LAK on r2SCAN geometries run on amorphous InGaZnO4 with a low mass density of 4.75 g cm⁻³, Ga atom (bonded to 4 O; 3.09 Å from the defect) at interstitial H (charge -1; as H on metal; nearest metals Ga at 1.7 Å, Zn at 1.8 Å, Ga at 3.1 Å, In at 3.4 Å and In at 3.5 Å) (remark: such values missed their lab check; a learned potential made the glass; usually not the lowest form at this charge) finished: nuclear quadrupole coupling constant C_Q of ⁷¹Ga = 21.2 MHz
r2SCAN on HSE06 geometries run on Si, substitutional Te dopant, charge +1, spin 1/2, about Td symmetry, nucleus: Si with 4 Si at 2.35 to 2.36 Å, 5.76 Å from the atom with the most spin, mean of 12 alike (remark: probably depends on the cell's size; sensitive to the k-mesh; the isotropic part lacks core polarization) finished: isotropic HFCC of ²⁹Si = -16.1 MHz, b(²⁹Si) (A∥ = a + 2b) = -0.29 MHz
r2SCAN+rVV10 run on GaEt3 adsorbed on chlorinated monoclinic HfO2(-111), with 2.3 terminal Cl and 6.9 bridging Cl per nm², coverage 0.76 per nm², intact finished: Bader charge on the adsorbate (net, positive for electron loss) = -0.01 e, vacuum level shift ΔE_vac due to adsorption = 0.13 eV
r2SCAN+rVV10 run on bond-switching model of amorphous SiO2 at normal density, one He atom, one amorphous cell, at its Si7O7 ring bottleneck, nearest atom 2.44 Å from the center in the gas-free matrix, minimum penetrant–matrix distance He–O 2.47 Å (remark: this method missed its lab check on average over such films; the glass is a bond-switching model) finished: activation energy for permeation, from the gas phase to the top of the easiest path through the glass = 0.08 eV, E_a for diffusion (highest transition state on the easiest route through the glass vs. the most stable site) = 0.13 eV, ΔE_ZPE for the barrier to permeation = 0.04 eV
r2SCAN+rVV10//rev-vdW-DF2 run on splitting of adsorbed SiH3N(C(CH3)(NCH3))(CH3) into surface-bound SiH3 and N,N'-dimethylacetamidinate fragments on the (10-15) face of ruthenium, Me-amd: N,N'-dimethylacetamidinate (remark: not checked against measurements) finished: ΔE_r (each adsorbed species calculated separately) = -0.14 eV
r2SCAN+rVV10 run on coincidence interface of Ir(111) with Al-terminated α-Al2O3(0001), near-coincidence 3:1 cell, rotated through 30°, Al2O3 layer under -1.1% and -1.1% in-plane strain (remark: the same calculation in r2SCAN missed its lab check; an idealized interface) finished: W_adh = 1.76 J/m²
PBEsol ΔSCF on r2SCAN+rVV10 geometries run on hydroxylated (0001) surface of α-Al2O3 with a bridging OH density of 15.3 nm⁻², surface Al atom (bonded to 5 O; 1.4 Å below the adsorbate-free surface's top heavy atom) beside intact adsorbed TaCl5, coverage 0.73 × 10¹⁴ cm⁻² (remark: its lab check passed, but had no case like this; a bond of the surface opens) finished: aluminum 2p3/2 core-electron binding energy shift (ΔCEBE) from the same level in the substrate = 0.45 eV
r2SCAN+rVV10 run on substrate-free ZrO2 film with a thickness of 8 cation layers, cut parallel to the (011) plane of the polar Pca21 crystal, polar axis along c, 3 H2O adsorbed on each surface and 1 H⁺ transferred from the positive to the negative surface per 38 Å² cell (remark: not checked against measurements) finished: surface energy σ (mean of both faces, relative to the crystal and free H2O at 0 K) = -0.1 J/m², ΔE vs. bulk m-phase (P21/c) and free H2O at 0 K = 5.6 meV per cation, E(parent bulk) − E(monoclinic P21/c bulk) = 34.8 meV per cation